Computed values

Calculations on CaCd3O4 (Cmmm) with r2SCAN yield an E$_f$ of -1.76 eV atom⁻¹. Calculations on a neutral Mg vacancy defect in AgMg$_2$GaS$_4$ (Pmn2$_1$, #31) (Mg-rich limit) with r2SCAN yield an energy of formation of 5.95 eV. Calculations on ordered Ge$_{0.125}$Si$_{0.875}$(1 0 0) (P$\bar{4}$3m, #215) with RPBE yield a RPBE adsorption energy of H of -0.88 eV. Calculations on an isolated Se solute atom in Hf$_2$TiC$_3$ (P$\bar{3}$m1, #164) with r2SCAN yield a heat of solution of selenium on the carbon sublattice of -0.27 eV, a ΔH$_{sol}$(Se on C site) at saturation of 1.62 eV and a volume change per Se atom substituting for C of 14.0 Å³. With r2SCAN+rVV10, we obtain for CsAg$_3$Te$_2$(0 0 1) (C2/m, #12) a γ$_{surf}$ of 0.33 J/m2. Calculations on Hg$_5$Ga$_2$Se$_8$ (I$\bar{4}$m2, #119) with HSE06 yield a computed smallest valence-to-conduction band separation at the same k-point of 0.92 eV. Calculations on the (01-12) surface of RbK2TbV2O8 (P-3m1) with r2SCAN yield a γ$_{surf}$ of 0.54 J/m2. With r2SCAN, we obtain for Sc$_4$Ir$_3$Zn(1 1 6) (I4/mmm, #139) a γ$_{surf}$ of 1.76 J/m2. With RPBE, we obtain for Mn$_5$In$_2$Si(0 0 1) (I4/mmm, #139) a RPBE adsorption energy of H of -0.40 eV, a RPBE adsorption energy of N of -1.65 eV and a hydrogen adsorption energy minus nitrogen adsorption energy calculated with the RPBE functional of 1.25 eV. With r2SCAN+rVV10, we obtain for Sc2Nb3Ge3 (Amm2) a G of 83 GPa and a Young modulus of 209 GPa. With r2SCAN+rVV10, we obtain for Rb$_2$Bi$_3$ (Fmmm, #69) a V/N of 42.2 A^3/atom. With r2SCAN+U, we obtain for V$_5$O$_{12}$ (P2$_1$/c, #14) a volumetric strain ΔV/V$_0$ due to filling with Li of -0.8 %, an average open-circuit voltage (OCV) for Li insertion of 3.66 V, an energy above competing phases after full Li insertion of 23 meV per atom, a lithium uptake in atoms per formula unit of 1 and an average binding energy per Li atom in the voids of 3.66 eV. Calculations on Sc$_{16}$NiCu$_{32}$Ga$_{15}$ (Im$\bar{3}$m, #229) (nonmagnetic calculation) with r2SCAN yield a crystallographic density D$_x$ of 6.97 g/cm3, a crystal binding energy relative to isolated atoms of 4.07 eV atom⁻¹ and a density of states at the Fermi level of 0.356 per eV per atom. Calculations on PdNb$_{31}$N$_{32}$ (Pm$\bar{3}$m, #221) with r2SCAN yield a net magnetic moment μ of 0.00 Bohr magnetons per atom. Calculations on Tl$_2$Te$_5$ (C2/m, #12) with r2SCAN+rVV10 yield an E$_f$ of -0.15 eV atom⁻¹. With a learned potential, quasi-harmonic to first order, on a structure that the potential relaxed and DFT didn't, we obtain for C40 VSi$_2$ (P6$_4$22, #181) a thermal expansion coefficient along the c axis at 300 K from a machine-learned potential of 7.1 ×10⁻⁶ K⁻¹. Experimentally, it has a linear thermal expansion coefficient of 11.2 10⁻⁶/K (C40). Calculations on CsZnTl$_4$ (Cmcm, #63) with r2SCAN yield a V/N of 31.7 A^3/atom. With HSE06, we obtain for Cd$_2$Si$_2$Sb$_3$P (C2, #5) a computed smallest valence-to-conduction band separation at the same k-point of 1.05 eV and a computed band-gap energy (incl. SOC) of 0.95 eV. With r2SCAN, we obtain for ScNi$_3$Ge$_2$ (P6$_3$/mmc, #194) a V/N of 13.8 A^3/atom. With r2SCAN+U, we obtain for a V_{O} (q = 0) center in ZnMnTi2O6 (R3) (O-rich) an energy of formation of 5.59 eV. Calculations on Ca$_3$NiMnO$_6$ (R$\bar{3}$c, #167) with r2SCAN yield a V/N of 11.4 A^3/atom. With r2SCAN+rVV10, we obtain for C$_2$F$_4$ (P2$_1$/c, #14) a crystallographic density D$_x$ of 2.39 g/cm3, a signed distance to the hull of all other phases (positive above) of 428 meV per atom and a crystal binding energy relative to isolated atoms of 4.40 eV atom⁻¹. Calculations on AgPbCuHgTe$_4$ (I$\bar{4}$, #82) with r2SCAN+rVV10 yield a crystallographic density D$_x$ of 7.01 g/cm3, a signed distance to the hull of all other phases (positive above) of 87 meV per atom, a crystal binding energy relative to isolated atoms of 2.75 eV atom⁻¹ and a density of states at the Fermi level of 0.20 per eV per atom. Calculations on Pr2ErSi2 (P4/mbm) with r2SCAN yield a mean energy for a set of vacant lattice sites of 1.88 eV.